Calculated properties

Calculations on the gas-phase silylation ScCp2Cl + SiH4 → Sc(SiH3)CpCl + CpH with ωB97M-V//ωB97X-D3(BJ) (remark: not checked against measurements) yield a reaction enthalpy at 298 K of 217.8 kJ/mol, a Gibbs energy of reaction at 100 °C and 1 bar of 200.3 kJ/mol, a Gibbs energy of reaction at 200 °C and 1 bar of 196.0 kJ/mol, a Gibbs energy of reaction at 300 °C and 1 bar of 191.8 kJ/mol and a Gibbs energy of reaction at 400 °C and 1 bar of 187.7 kJ/mol. Calculations on the gas-phase insertion MoHCp(CO)3 + SiH2 → Mo(SiH3)Cp(CO)3 with r2SCAN-D4//ωB97X-D3(BJ) (remark: the same calculation in ωB97M-V missed its lab check on transition metals' reaction enthalpies) yield a reaction enthalpy at 298 K of -289.8 kJ/mol. With r2SCAN-D4//ωB97X-D3(BJ), we obtain for the gas-phase protolysis TaH3Cp2 + PH3 → TaH3(PH2)Cp + CpH (remark: the same calculation in ωB97M-V missed its lab check on transition metals' reaction enthalpies) a reaction enthalpy at 298 K of 201.1 kJ/mol. Calculations on the gas-phase protolysis Ta(CH3)3Cl2 + HCOOH → Ta(HCOO)(CH3)3Cl + HCl with CCSD(T)//ωB97X-D3(BJ) (remark: the same calculation in ωB97M-V missed its lab check on transition metals' reaction enthalpies) yield a reaction enthalpy at 298 K of 8.3 kJ/mol. With ωB97M-V//ωB97X-D3(BJ), we obtain for the gas-phase ligand exchange ReF6 + SiH2I2 → ReF5I + SiH2FI (remark: not checked against measurements; strong spin-orbit coupling is left out) a reaction enthalpy at 298 K of -36.3 kJ/mol, a Gibbs energy of reaction at 100 °C and 1 bar of -40.3 kJ/mol, a Gibbs energy of reaction at 200 °C and 1 bar of -41.5 kJ/mol, a Gibbs energy of reaction at 300 °C and 1 bar of -42.6 kJ/mol and a Gibbs energy of reaction at 400 °C and 1 bar of -43.7 kJ/mol. Calculations on the formation of Ir(N(CH₃)₂)(CO)₄ and SiH₄ from IrH(CO)₄ and SiH₃N(CH₃)₂ by gas-phase ligand exchange with PW6B95-D3(BJ)//ωB97X-D3(BJ) (remark: not checked against measurements) yield a reaction enthalpy at 298 K of 142.5 kJ/mol. With r2SCAN-D4//ωB97X-D3(BJ), we obtain for the reaction of BBrF₂ with HF to form BF₃ and HBr in the gas phase a reaction enthalpy at 298 K of -79.5 kJ/mol. Calculations on the gas-phase protolysis TaBr4I + HI → TaBr3I2 + HBr with CCSD(T)//ωB97X-D3(BJ) (remark: the same calculation in ωB97M-V missed its lab check on transition metals' reaction enthalpies) yield a reaction enthalpy at 298 K of 7.3 kJ/mol. With PBE0-D3(BJ)//ωB97X-D3(BJ), we obtain for the gas-phase silylation RuCl4 + SiH2Cl2 → Ru(SiHCl2)Cl3 + HCl (remark: not checked against measurements; a ground state's spin is unsure) a reaction enthalpy at 298 K of -56.2 kJ/mol. With ωB97M-V//ωB97X-D3(BJ), we obtain for the ligand-exchange pathway from CoCl₂ + AlI₃ to CoClI + AlClI₂ in the gas phase (remark: not checked against measurements) a reaction enthalpy at 298 K of -24.8 kJ/mol, a Gibbs energy of reaction at 100 °C and 1 bar of -31.0 kJ/mol, a Gibbs energy of reaction at 200 °C and 1 bar of -32.9 kJ/mol, a Gibbs energy of reaction at 300 °C and 1 bar of -34.7 kJ/mol and a Gibbs energy of reaction at 400 °C and 1 bar of -36.5 kJ/mol. With PBE0-D3(BJ)//ωB97X-D3(BJ), we obtain for the gas-phase reaction MoCp2 + cyclo[NHSiH2NHSiH2] → MoH(cyclo[NSiH2NHSiH2])Cp2 (second reactant: a molecular model of a silazane ring of two Si; surface modeled: silicon nitride) (remark: not checked against measurements; a structure keeps a stray imaginary mode) a reaction enthalpy at 298 K of -88.0 kJ/mol. Calculations on the gas-phase reaction Hf(CH3)2Cp2 + Si(OH)3(Si(OH)3) → Hf(Si(OH)3)(CH3)Cp2 + Si(OH)3(CH3) (second reactant: a molecular model of an oxygen vacancy, which is an Si-Si bond; surface modeled: silica) with PBE0-D3(BJ)//ωB97X-D3(BJ) (remark: not checked against measurements) yield a reaction enthalpy at 298 K of -46.0 kJ/mol. With ωB97M-V//ωB97X-D3(BJ), we obtain for the reaction CpNi(NO)(g) + CH₃OH(g) → Ni(CH₃O)(NO)(g) + C5H6(g) (remark: this method missed its lab check on transition metals' reaction enthalpies; spin-contaminated) a reaction enthalpy at 298 K of 117.1 kJ/mol, a Gibbs energy of reaction at 100 °C and 1 bar of 103.1 kJ/mol, a Gibbs energy of reaction at 200 °C and 1 bar of 99.7 kJ/mol, a Gibbs energy of reaction at 300 °C and 1 bar of 96.4 kJ/mol and a Gibbs energy of reaction at 400 °C and 1 bar of 93.2 kJ/mol. With r2SCAN-D4//ωB97X-D3(BJ), we obtain for the gas-phase oxidative addition Rh(C2H4)(acac) + N2H4 → Rh(C2H4)(acac)(NH2)2 (acac: acetylacetonate) (remark: the same calculation in ωB97M-V missed its lab check on transition metals' reaction enthalpies) a reaction enthalpy at 298 K of -153.8 kJ/mol. Calculations on the gas-phase addition MoO2Cl2 + SiCl(CH3)3 → MoO(Si(CH3)3(O))Cl3 with PBE0-D3(BJ)//ωB97X-D3(BJ) (remark: not checked against measurements) yield a reaction enthalpy at 298 K of -31.2 kJ/mol. Calculations on the gas-phase ligand exchange SnCl2 + SiH3N(CH3)2 → Sn(N(CH3)2)Cl + SiH3Cl with PW6B95-D3(BJ)//ωB97X-D3(BJ) (remark: not checked against measurements) yield a reaction enthalpy at 298 K of 33.3 kJ/mol.